rhombohedral ordered Ba$_{0.5}$Sr$_{0.5}$I$_{0.5}$Cl$_{1.5}$ (R3m) was studied in revTPSS, where its volume per atom equals 35.7 Å3/atom.
Within DFT (PBEsol), cubic VNi$_{3}$Se$_{4}$ (P$\bar{4}$3m) is found to have a volume per atom of 18.9 Å3/atom.
Within PET-OMat-S (machine-learned potential), tetragonal RhPt$_{2}$Sn (P4/mmm) (uniaxially strained by -2.4% along [110]) is found to have a lowest Γ-point phonon frequency excluding acoustic modes (imaginary reported as negative) of 85.19 cm⁻¹.
CaMgO2 (P3121) was studied in SevenNet-0 (machine-learned potential), where its formation energy per atom equals -2.70 eV per atom.
Within PET-OMat-S+D3(BJ) (machine-learned potential), triclinic CsGaGeSeS$_{3}$ (P1) (remark: without LO-TO splitting) is found to have a highest optical phonon frequency at Γ of 369 cm⁻¹.
BaIrF6 (R-3m) (+1.5% biaxial strain in the (11-20) plane, other dimensions held) was studied in DFT (PBEsol), where its electronic density of states near the Fermi level (within about 0.2 eV) equals 0.942 states/eV per atom, its spin polarisation near the Fermi level equals -98.11 %, its highest spin moment of any atom equals 0.552 μ_B, its total energy per atom referenced to zero strain equals 2.553 meV/atom and its mean in-plane normal stress in the tension-positive convention equals 1.715 GPa.
Within r²SCAN+D3(BJ)-ATM+SOC, monoclinic Pd$_{5}$Hg (C2/m) is found to have a volume per atom of 15.5 Å3/atom.
Within DFT (PBEsol), hexagonal Hf$_{2}$CrN (P6$_{3}$/mmc) (remark: not the ground state) is found to have a volume per atom of 14.6 Å3/atom.
monoclinic La$_{2}$AgAuIn$_{2}$Ga$_{4}$ (C2) (+1.6% equibiaxial strain in (001)) was studied in r2SCAN meta-GGA (remark: without LO-TO splitting), where its highest optical phonon frequency at Γ equals 213 cm⁻¹.
WIr2Ga (P4/mmm) was studied in r2SCAN meta-GGA, where its room-temperature resistivity equals 9.6 uOhm cm.
Within HSE06 hybrid DFT, rhombohedral Na$_{2}$PbGeBr$_{6}$ (R3) (P = 3 GPa) is found to have a calculated energy gap of 2.86 eV.
rhombohedral Pb$_{2}$HgSnSe$_{4}$ (R$\bar{3}$m) was studied in HSE06 hybrid DFT, where its volume per atom equals 27.3 Å3/atom.
tetragonal AgIn$_{2}$PSe$_{2}$ (I$\bar{4}$m2) (-1% equibiaxial strain in (001)) was studied in HSE06 hybrid DFT (remark: without LO-TO splitting), where its highest optical phonon frequency at Γ equals 325 cm⁻¹.
Within HSE06 hybrid DFT, tetragonal In$_{2}$AlNSb$_{2}$ (I$\bar{4}$m2) is found to have a lowest Γ-point phonon frequency excluding acoustic modes (imaginary reported as negative) of 42.85 cm⁻¹.
Within DFT (PBEsol), orthorhombic HfWZr$_{2}$C$_{4}$ (Pmmm) is found to have a lowest Γ-point phonon frequency excluding acoustic modes (imaginary reported as negative) of 91.67 cm⁻¹.
RbK4AuBi2 (R-3m, No. 166) was studied in WC, where its calculated direct band gap equals 0.546 eV.